DFT results

monoclinic CdCu2SiTeSe3 in Cm, tellurium vacancy defect by r²SCAN with HSE06 band edges => charge-state transition level (+2/0) referenced to the VBM 0.12 eV, charge-state transition level (+2/0) under the CBM 1.25 eV, charge-state transition level (0/-1) referenced to the VBM 1.26 eV, charge-state transition level (0/-1) under the CBM 0.11 eV